Calculated properties

a-InGaZnO4 model prepared by cooling at 270 K/ps, O atom (of a hydroxyl; neighbours Zn at 2.09 Å (which has 4 O), In at 2.28 Å (6 O), In at 2.52 Å (6 O); H at 0.977 Å; 0.98 Å from the defect) at interstitial H (charge +1; as a hydroxyl; nearest metals Zn at 2.4 Å, Zn at 2.6 Å, In at 2.7 Å, Ga at 3.0 Å and In at 3.0 Å) by r2SCAN with half a core hole (remark: such values missed their lab check; a learned potential made the glass; includes a lasting rearrangement of the glass) → O K-edge NEXAFS onset shift referenced to the same atom without the defect 1.33 eV, shift in the center of gravity of the O K-edge absorption relative to the same atom without the defect 1.02 eV
non-crystalline In–Ga–Zn oxide with [In]:[Ga]:[Zn] = 3:1:1, O atom (neighbours Ga at 1.88 Å (which has 3 O), In at 2.07 Å (5 O), In at 2.10 Å (6 O); 2.94 Å from the defect) at an O vacancy (charge 0; the missing O was bonded to 2 In, 1 Ga and 1 Zn; nearest metals Ga at 1.4 Å, In at 2.0 Å, In at 2.2 Å, Zn at 2.6 Å and Ga at 3.2 Å) by LAK with a full core hole on r2SCAN geometries (remark: such values missed their lab check; a learned potential made the glass; it may ionize in a larger cell) → O K-edge NEXAFS onset shift referenced to the same atom without the defect -0.67 eV, shift in the center of gravity of the O K-edge absorption relative to the same atom without the defect 0.16 eV
amorphous InZnO_x (In/Zn = 5/1), O atom (of a hydroxyl; neighbours In at 2.26 Å (which has 6 O), In at 2.30 Å (5 O), In at 2.33 Å (6 O); H at 1.007 Å; 1.01 Å from the defect) at interstitial H (charge +1; as a hydroxyl; nearest metals In at 2.6 Å, In at 2.7 Å, In at 2.8 Å, In at 2.9 Å and In at 3.0 Å) by r2SCAN with half a core hole (remark: such values missed their lab check; a learned potential made the glass) → O K-edge NEXAFS onset shift referenced to the same atom without the defect 1.98 eV, shift in the center of gravity of the O K-edge absorption relative to the same atom without the defect 1.69 eV
amorphous In-Ga-Zn oxide (In:Ga:Zn = 2:3:1), O atom (neighbours Ga at 1.80 Å (which has 4 O), Ga at 1.85 Å (4 O), In at 2.28 Å (5 O); 3.38 Å from the defect) at an O vacancy (charge +2; the missing O was bonded to 1 In and 2 Ga; nearest metals Ga at 2.4 Å, In at 2.5 Å, Ga at 3.4 Å, In at 3.4 Å and Ga at 3.4 Å) by r2SCAN with a full core hole (remark: such values missed their lab check; a learned potential made the glass; includes a lasting rearrangement of the glass) → O K-edge NEXAFS onset shift referenced to the same atom without the defect 0.34 eV, shift in the center of gravity of the O K-edge absorption relative to the same atom without the defect 0.25 eV
amorphous Ga-Zn oxide (Ga:Zn = 5:1), O atom (neighbours Ga at 1.89 Å (which has 4 O), Ga at 1.93 Å (4 O), Ga at 1.94 Å (4 O); 2.22 Å from the defect) at an O vacancy (charge +2; the missing O was bonded to 3 Ga; nearest metals Ga at 2.2 Å, Ga at 2.3 Å, Ga at 2.4 Å, Ga at 2.9 Å and Ga at 3.3 Å) by r2SCAN with half a core hole (remark: such values missed their lab check; a learned potential made the glass) → O K-edge NEXAFS onset shift referenced to the same atom without the defect 0.31 eV, shift in the center of gravity of the O K-edge absorption relative to the same atom without the defect -0.51 eV
amorphous InGaO_x (In/Ga = 1/2), O atom (neighbours Ga at 1.84 Å (which has 4 O), Ga at 1.90 Å (4 O), In at 2.11 Å (5 O); 2.45 Å from the defect) at an O vacancy (charge +2; the missing O was bonded to 2 In and 2 Ga; nearest metals Ga at 2.3 Å, In at 2.4 Å, Ga at 2.4 Å, In at 2.4 Å and Ga at 3.3 Å) by r2SCAN with a full core hole (remark: such values missed their lab check; a learned potential made the glass) → O K-edge NEXAFS onset shift referenced to the same atom without the defect -0.09 eV, shift in the center of gravity of the O K-edge absorption relative to the same atom without the defect -0.44 eV
amorphous InZnO_x (In/Zn = 2/1), O atom (of a hydroxyl; neighbours In at 2.19 Å (which has 6 O), In at 2.22 Å (6 O), In at 2.25 Å (6 O); H at 1.012 Å; 1.01 Å from the defect) at interstitial H (charge +1; as a hydroxyl; nearest metals In at 2.6 Å, In at 2.7 Å, In at 2.8 Å, In at 2.9 Å and In at 3.0 Å) by r2SCAN with half a core hole (remark: such values missed their lab check; a learned potential made the glass) → O K-edge NEXAFS onset shift referenced to the same atom without the defect 1.75 eV, shift in the center of gravity of the O K-edge absorption relative to the same atom without the defect 1.83 eV
amorphous GaZnO_x (Ga/Zn = 1/5), O atom (neighbours Zn at 1.96 Å (which has 4 O), Zn at 1.97 Å (3 O), Zn at 2.05 Å (4 O), Zn at 2.09 Å (4 O); 2.95 Å from the defect) at an O vacancy (charge 0; the missing O was bonded to 2 Ga and 1 Zn; nearest metals Ga at 1.6 Å, Ga at 1.8 Å, Zn at 2.5 Å, Zn at 3.0 Å and Zn at 3.4 Å) by LAK with a full core hole on r2SCAN geometries (remark: such values missed their lab check; a learned potential made the glass) → O K-edge NEXAFS onset shift referenced to the same atom without the defect -0.08 eV, shift in the center of gravity of the O K-edge absorption relative to the same atom without the defect -0.01 eV